First-principles data

Crystal  Symmetry  System  Method  Result
Ba₃InN  P4/mbm  (201) facet  r2SCAN  surface energy 0.28 J/m²
Mg(IO3)2  P21  -  HSE06  formation energy -0.84 eV per atom
Sc₅Ge₃  P6₃/mcm  -  r²SCAN, quasi-harmonic to first order  thermal expansion along c at 300 K by r2SCAN 13.8 10⁻⁶/K
Bi₂VO₅  Ama2  -  r²SCAN+rVV10  calculated band gap 0.48 eV